amorphous In-Zn oxide (In:Zn = 1:5), Zn atom (bonded to 4 O; 3.69 Å from the defect) at an O vacancy (charge 0; the missing O was bonded to 1 In and 3 Zn; nearest metals Zn at 1.3 Å, Zn at 1.5 Å, Zn at 2.1 Å, In at 2.6 Å and In at 3.4 Å)
functional: r2SCAN
remark: such values missed their lab check; a learned potential made the glass; includes a lasting rearrangement of the glass
zinc-67 quadrupolar coupling C_Q: 35.9 MHz
quadrupolar asymmetry parameter η_Q: 0.05

amorphous Ga-Zn oxide (Ga:Zn = 1:5), Zn atom (bonded to 4 O at 1.93 to 2.01 Å), defect-free, quenched sample 7
functional: r2SCAN
remark: such values missed their lab check; a learned potential made the glass
zinc-67 quadrupolar coupling C_Q: 27.3 MHz
quadrupolar asymmetry parameter η_Q: 0.21

amorphous mixed oxide of indium, gallium and zinc in the atomic proportions 2:1:3, Zn atom (bonded to 4 O and 1 H; to 4 O without the defect; 2.18 Å from the defect) at an O vacancy with one H 2.6 Å away (charge -1; as H on metal; the missing O was bonded to 3 In and 1 Zn; the metals nearest to the vacant site are In at 1.8 Å, Zn at 2.3 Å, In at 2.3 Å, In at 2.6 Å and Zn at 2.8 Å)
functional: r2SCAN
remark: such values missed their lab check; a learned potential made the glass; it may ionize in a larger cell; metals trap two of the electrons, and in HSE06 such forms are almost never as stable as charge +1
zinc-67 quadrupolar coupling C_Q: -14.5 MHz
quadrupolar asymmetry parameter η_Q: 0.35

amorphous oxide of Ga and Zn in the atomic ratio 1:1, Zn atom (bonded to 4 O at 1.97 to 2.05 Å), defect-free, melt-quenched sample 6
functional: r2SCAN
remark: such values missed their lab check; a learned potential made the glass
zinc-67 quadrupolar coupling C_Q: -14.4 MHz
quadrupolar asymmetry parameter η_Q: 0.56

amorphous In-Zn oxide (In:Zn = 1:3), Zn atom (bonded to 4 O; 3.88 Å from the defect) at an O vacancy holding one H (charge +1; as H on metal; the missing O was bonded to 3 In and 1 Zn; nearest metals In at 2.0 Å, In at 2.3 Å, Zn at 2.6 Å, In at 2.7 Å and In at 3.6 Å)
functional: r2SCAN
remark: such values missed their lab check; a learned potential made the glass; the sign means little, as η is near 1
zinc-67 quadrupolar coupling C_Q: 22.9 MHz
quadrupolar asymmetry parameter η_Q: 0.91